First-principles data

Q: What does HSE06 ΔSCF on r2SCAN+rVV10 geometries give for a surface Zr atom (bonded to 6 O, and to N of the adsorbate; 1.1 Å below the adsorbate-free surface's top heavy atom) beside the adsorbed product of the step O-H* + Ta(NtBu)(NEt2)3 → O-Ta(NtBu)(NEt2)2* + HNEt2 on ZrO₂(1̄11) (monoclinic, hydroxylated, bridging OH at 4.5 nm⁻²) (areal coverage of 0.75 per square nanometer) (remark: its lab check passed, but had no case like this; its calibration, in a metal, may not carry over; the product may have lower forms; less sure for a transition metal in a compound)?
A: The BE(Zr 3d5/2) relative to E_vac of the surface prior to adsorption (single-line experimental calibration) is 186.14 eV.